Computed values

With r²SCAN+rVV10, we obtain for polar o-Hf<sub>0.5</sub>Zr<sub>0.5</sub>O<sub>2</sub> with 18.8% of the cations replaced by Ce (zero stress, single Hf<sub>13</sub>Zr<sub>13</sub>Ce<sub>6</sub>O<sub>64</sub> SQS cell, homogeneous polarization switching with polar and spacer layers interchanged) an average anion displacement relative to the cations of 0.507 Å and a mean effective charge of an anion over its switching displacement of -1.94 e.
With r²SCAN+rVV10, we obtain for P-doped wurtzite Al<sub>0.67</sub>Sc<sub>0.33</sub>N (8.33% anion substitution) (zero pressure, single Al<sub>32</sub>Sc<sub>16</sub>P<sub>4</sub>N<sub>44</sub> SQS realization, uniform (no nucleation or domain walls) switching through the layered hexagonal structure) an average anion displacement relative to the cations of 1.066 Å and a mean effective charge of an anion over its switching displacement of -2.98 e.
Calculations on La,Sc-codoped polar orthorhombic (Pca2_1) Hf<sub>0.5</sub>Zr<sub>0.5</sub>O<sub>2</sub> with La on 6.25% and Sc on 6.25% of the cation sites and compensating vacancies on 3.12% of the O sites (stress-free, single Hf<sub>14</sub>Zr<sub>14</sub>La<sub>2</sub>Sc<sub>2</sub>O<sub>62</sub> special quasirandom structure, collective polarization reversal through the Pbcm intermediate with oxygen crossing the cation planes) with r²SCAN+rVV10 (remark: the polar phase is strongly distorted) yield an average anion displacement relative to the cations of 0.788 Å and a mean effective charge of an anion over its switching displacement of -2.00 e.
With r²SCAN+rVV10, we obtain for polar o-HfO<sub>2</sub> with 6.25% of the cations replaced by Ce (biaxially strained (0%) (001) film, single Hf<sub>30</sub>Ce<sub>2</sub>O<sub>64</sub> SQS, coherent polarization reversal, O-crossing path through Pbcm (cation planes traversed)) an average anion displacement relative to the cations of 0.710 Å and a mean effective charge of an anion over its switching displacement of -2.05 e.
Calculations on polar o-ZrO<sub>2</sub> with 12.5% of the cations replaced by Te (zero stress, single Zr<sub>28</sub>Te<sub>4</sub>O<sub>64</sub> SQS, homogeneous polarization switching via the tetragonal phase) with r²SCAN+rVV10 (remark: the tetragonal structure is distorted) yield an average anion displacement relative to the cations of 0.535 Å and a mean effective charge of an anion over its switching displacement of -1.77 e.
With r²SCAN+rVV10, we obtain for Ga,Sc-codoped polar orthorhombic (Pca2_1) ZrO<sub>2</sub> with Ga on 3.12% and Sc on 3.12% of the cation sites and compensating vacancies on 1.56% of the O sites (zero stress, single Zr<sub>30</sub>GaScO<sub>63</sub> SQS cell, homogeneous polarization switching with polar and spacer layers interchanged) an average anion displacement relative to the cations of 0.517 Å and a mean effective charge of an anion over its switching displacement of -1.97 e.
With r²SCAN+rVV10, we obtain for Hf<sub>0.5</sub>Zr<sub>0.5</sub>O<sub>2</sub> (polar orthorhombic Pca2₁) doped with Gd on 6.25% of the cation sublattice and charge-balanced by vacancies on 1.56% of O sites (biaxially strained (+2%) (111) film, single Hf<sub>15</sub>Zr<sub>15</sub>Gd<sub>2</sub>O<sub>63</sub> SQS, coherent polarization reversal through the tetragonal structure) (remark: the tetragonal structure is distorted) an average anion displacement relative to the cations of 0.488 Å and a mean effective charge of an anion over its switching displacement of -1.95 e.
Calculations on the polar Pca2₁ phase of Hf<sub>0.5</sub>Zr<sub>0.5</sub>O<sub>2</sub> with 6.25 cat.% Ca and 6.25 cat.% W (zero stress, single Hf<sub>14</sub>Zr<sub>14</sub>Ca<sub>2</sub>W<sub>2</sub>O<sub>64</sub> SQS cell, homogeneous polarization switching with polar and spacer layers interchanged) with r²SCAN+rVV10 yield an average anion displacement relative to the cations of 0.567 Å and a mean effective charge of an anion over its switching displacement of -1.97 e.
Calculations on polar orthorhombic (Pca21) Hf0.5Zr0.5O2 with Nb on 6.25% of the cation sites and N on 3.12% of the anion sites (stress-free, one quasi-random Hf15Zr15Nb2O62N2 cell, uniform polarization reversal with oxygen crossing the cation planes, through Pbcm) with r²SCAN+rVV10 yield an average anion displacement relative to the cations of 0.689 Å and a mean effective charge of an anion over its switching displacement of -2.03 e.
With r²SCAN+rVV10, we obtain for Hf<sub>0.5</sub>Zr<sub>0.5</sub>O<sub>2</sub> (polar orthorhombic Pca2₁) doped with La on 6.25% of the cation sublattice and charge-balanced by vacancies on 1.56% of O sites (ε = +1% (biaxial), (001) film, Hf<sub>15</sub>Zr<sub>15</sub>La<sub>2</sub>O<sub>63</sub> SQS supercell, uniform P reversal, spacer and polar layers trading places) an average anion displacement relative to the cations of 0.454 Å and a mean effective charge of an anion over its switching displacement of -1.92 e.
With r²SCAN+rVV10, we obtain for polar orthorhombic (Pca21) Hf0.5Zr0.5O2 with Y on 6.25% of the cation sites and compensating vacancies on 1.56% of the O sites ((111) film at 0% biaxial strain, one quasi-random Hf15Zr15Y2O63 cell, uniform polarization reversal with the polar and spacer layers swapping roles) an average anion displacement relative to the cations of 0.532 Å and a mean effective charge of an anion over its switching displacement of -1.96 e.
Calculations on polar o-Hf<sub>0.25</sub>Zr<sub>0.75</sub>O<sub>2</sub> with 6.25% of the cations replaced by Ce (stress-free, single Zr<sub>23</sub>Hf<sub>7</sub>Ce<sub>2</sub>O<sub>64</sub> special quasirandom structure, collective polarization reversal through the Pbcm intermediate with oxygen crossing the cation planes) with r²SCAN+rVV10 yield an average anion displacement relative to the cations of 0.715 Å and a mean effective charge of an anion over its switching displacement of -2.03 e.
With r²SCAN+rVV10, we obtain for polar orthorhombic (Pca21) ZrO2 with Y on 12.5% of the cation sites and Nb on 12.5% of the cation sites (stress-free, one quasi-random Zr24Y4Nb4O64 cell, uniform polarization reversal through the tetragonal structure) an average anion displacement relative to the cations of 0.564 Å and a mean effective charge of an anion over its switching displacement of -1.99 e.
With r²SCAN+rVV10, we obtain for Hf<sub>0.5</sub>Zr<sub>0.5</sub>O<sub>2</sub> (polar orthorhombic Pca2₁) doped with Ca on 3.12% of the cation sublattice and charge-balanced by vacancies on 1.56% of O sites (biaxially strained (-3%) (001) film, single Zr<sub>16</sub>Hf<sub>15</sub>CaO<sub>63</sub> SQS, coherent polarization reversal, O-crossing path through Pbcm (cation planes traversed)) an average anion displacement relative to the cations of 0.686 Å and a mean effective charge of an anion over its switching displacement of -1.93 e.
Calculations on the polar Pca2₁ phase of ZrO<sub>2</sub> with 6.25 cat.% Ga and 6.25 cat.% Nb (zero stress, single Zr<sub>28</sub>Ga<sub>2</sub>Nb<sub>2</sub>O<sub>64</sub> SQS, homogeneous polarization switching via the tetragonal phase) with r²SCAN+rVV10 yield an average anion displacement relative to the cations of 0.519 Å and a mean effective charge of an anion over its switching displacement of -1.97 e.
With r²SCAN+rVV10, we obtain for polar o-ZrO<sub>2</sub> with 6.25% of the cations replaced by Ti (ε = +1% (biaxial), (111) film, Zr<sub>30</sub>Ti<sub>2</sub>O<sub>64</sub> SQS supercell, uniform P reversal, spacer and polar layers trading places) an average anion displacement relative to the cations of 0.521 Å and a mean effective charge of an anion over its switching displacement of -1.96 e.
Calculations on polar orthorhombic (Pca21) HfO<sub>2</sub> (-1% biaxially strained (011) film, homogeneous polarization reversal, O ions traversing the metal planes, Pbcm path) with r²SCAN+rVV10 yield an average anion displacement relative to the cations of 0.675 Å and a mean effective charge of an anion over its switching displacement of -2.03 e.
With r²SCAN+rVV10, we obtain for polar o-Hf<sub>0.25</sub>Zr<sub>0.75</sub>O<sub>2</sub> with 6.25% of the cations replaced by Ge (stress-free, single Zr<sub>23</sub>Hf<sub>7</sub>Ge<sub>2</sub>O<sub>64</sub> special quasirandom structure, collective polarization reversal through the Pbcm intermediate with oxygen crossing the cation planes) an average anion displacement relative to the cations of 0.795 Å and a mean effective charge of an anion over its switching displacement of -2.04 e.
With r²SCAN+rVV10, we obtain for the polar Pca2₁ phase of HfO<sub>2</sub> with 12.5 cat.% La and 6.25 cat.% Mo (stress-free, single Hf<sub>26</sub>La<sub>4</sub>Mo<sub>2</sub>O<sub>64</sub> special quasirandom structure, collective polarization reversal through the Pbcm intermediate with oxygen crossing the cation planes) an average anion displacement relative to the cations of 0.794 Å and a mean effective charge of an anion over its switching displacement of -2.04 e.
Calculations on orthorhombic Pca2_1 ZrO<sub>2</sub> doped with Si on 6.25% of the cation sites, with uncompensated vacancies on 1.56% of the O sites (zero stress, single Zr<sub>30</sub>Si<sub>2</sub>O<sub>63</sub> SQS cell, homogeneous polarization switching with polar and spacer layers interchanged) with r²SCAN+rVV10 yield an average anion displacement relative to the cations of 0.448 Å and a mean effective charge of an anion over its switching displacement of -1.98 e.
With r²SCAN+rVV10, we obtain for polar orthorhombic (Pca21) Hf0.5Zr0.5O2 with Ti on 6.25% of the cation sites ((001) film at -2% biaxial strain, one quasi-random Hf15Zr15Ti2O64 cell, uniform polarization reversal through the tetragonal structure) an average anion displacement relative to the cations of 0.609 Å and a mean effective charge of an anion over its switching displacement of -2.04 e.
With r²SCAN+rVV10, we obtain for HfO<sub>2</sub> (polar orthorhombic Pca2₁) doped with Mn on 3.12% of the cation sublattice and charge-balanced by vacancies on 1.56% of O sites (stress-free, single Hf<sub>31</sub>MnO<sub>63</sub> special quasirandom structure, collective polarization reversal through the Pbcm intermediate with oxygen crossing the cation planes) an average anion displacement relative to the cations of 0.689 Å and a mean effective charge of an anion over its switching displacement of -2.03 e.